Computed values

When monoclinic Ba<sub>4</sub>Ru<sub>2</sub>SO<sub>7</sub> (C2/m, No. 12) is calculated with HSE06 hybrid DFT (remark: doubtful: a missing or small moment may come from starting with too little spin, or none), the theoretical VBM–CBM gap is 0.00 eV.